Calculated properties

ErNaS<sub>2</sub> (#166) by r2SCAN => square root of the 1D mean-square displacement of Na at 0 K 7.0 pm, square root of the 1D mean-square displacement of Na at 300 K 12.8 pm, square root of the 1D mean-square displacement of S at 0 K 5.1 pm, square root of the 1D mean-square displacement of S at 300 K 8.9 pm, square root of the 1D mean-square displacement of Er at 0 K 3.4 pm, square root of the 1D mean-square displacement of Er at 300 K 8.6 pm
AlBCu<sub>2</sub>S<sub>4</sub> (#82) by r2SCAN => square root of the 1D mean-square displacement of B at 0 K 5.8 pm, square root of the 1D mean-square displacement of B at 300 K 8.0 pm, square root of the 1D mean-square displacement of Al at 0 K 5.0 pm, square root of the 1D mean-square displacement of Al at 300 K 8.1 pm, square root of the 1D mean-square displacement of S at 0 K 4.6 pm, square root of the 1D mean-square displacement of S at 300 K 7.7 pm
Ga3AlP4 (P-43m) by r2SCAN => square root of the 1D mean-square displacement of Al at 0 K 5.0 pm, square root of the 1D mean-square displacement of Al at 300 K 8.1 pm, square root of the 1D mean-square displacement of P at 0 K 4.6 pm, square root of the 1D mean-square displacement of P at 300 K 7.7 pm, square root of the 1D mean-square displacement of Ga at 0 K 4.2 pm, square root of the 1D mean-square displacement of Ga at 300 K 8.2 pm
chalcopyrite CdSnP2 (I-42d) by r2SCAN => square root of the 1D mean-square displacement of P at 0 K 5.0 pm, square root of the 1D mean-square displacement of P at 300 K 9.7 pm, square root of the 1D mean-square displacement of Cd at 0 K 4.5 pm, square root of the 1D mean-square displacement of Cd at 300 K 11.8 pm, square root of the 1D mean-square displacement of Sn at 0 K 3.8 pm, square root of the 1D mean-square displacement of Sn at 300 K 9.4 pm
AuP (Imma) by r2SCAN => square root of the 1D mean-square displacement of P at 0 K 4.5 pm, square root of the 1D mean-square displacement of P at 300 K 9.8 pm, square root of the 1D mean-square displacement of Au at 0 K 3.9 pm, square root of the 1D mean-square displacement of Au at 300 K 12.4 pm
Cu2CdSiS4 (Pmn21) by r2SCAN => square root of the 1D mean-square displacement of Si at 0 K 4.7 pm, square root of the 1D mean-square displacement of Si at 300 K 8.4 pm, square root of the 1D mean-square displacement of S at 0 K 5.0 pm, square root of the 1D mean-square displacement of S at 300 K 9.4 pm, square root of the 1D mean-square displacement of Cu at 0 K 5.4 pm, square root of the 1D mean-square displacement of Cu at 300 K 12.4 pm
ordered Mg<sub>0.5</sub>Cd<sub>0.5</sub>Se (#115) by r2SCAN => square root of the 1D mean-square displacement of Mg at 0 K 6.1 pm, square root of the 1D mean-square displacement of Mg at 300 K 12.6 pm, square root of the 1D mean-square displacement of Se at 0 K 4.6 pm, square root of the 1D mean-square displacement of Se at 300 K 11.7 pm, square root of the 1D mean-square displacement of Cd at 0 K 4.7 pm, square root of the 1D mean-square displacement of Cd at 300 K 13.5 pm
AgInSeTe (#9) by r2SCAN => square root of the 1D mean-square displacement of Te at 0 K 4.4 pm, square root of the 1D mean-square displacement of Te at 300 K 14.2 pm